Calculated properties

- wurtzite CdO (11-20) (P63mc, #186), 7.3 Å film: PBE+D3 computed direct band gap 0.799 eV; vs measured: CdO (Fm-3m): smallest direct gap = 2.29 eV (polycrystal, optical, degenerate n-type, annealed at 1000 C, Burstein shifted, photocurrent spectroscopy)
- InGaBAs3 (11-20) (P3m1, #156), 3.9 Å film: GGA-PBE mean nearest-neighbour (NN) spacing 2.252 Å, film thickness (nucleus to nucleus) 2.835 Å, minimum distance between any two atoms 2.003 Å
- Si2C (C2221), (010) surface, 11.0 Å film: GGA-PBE (remark: doubtful: the cells may differ in a second way, such as a distortion that only some of them made, so their differences needn't come from the stated change) mean density of states in a window of roughly ±0.2 eV centred on EF 0.230 states/eV per atom
- WRuO4 (P-421m, #113), neutral O vacancy (next to 2 Ru and 1 W), 24-atom cell: r²SCAN (remark: doubtful: the cell isn't fully relaxed) mean density of states in a window of roughly ±0.4 eV centred on EF 0.207 states/eV per atom
- WMo2 (0001) (P-3m1, #164), 5.4 Å film: DFT-LDA work function φ 4.23 eV
- chalcopyrite LiInSe2 (110), 4.2 Å film: GGA-PBEsol surface energy per unit area 0.28 J m-2
- SnGe2N4 (Cc, #9), Fe dopant on a Ge site (site 2 of 2), 12.5% Fe: HSE computed gap between the highest occupied and lowest unoccupied levels 1.084 eV, net spin magnetisation per cell 4 Bohr magnetons, largest atomic spin magnetic moment 3.951 Bohr magnetons
- YSc2In2N5 (Imm2, #44): MACE-MPA-0 (machine-learned potential) enthalpy of formation -0.99 eV per atom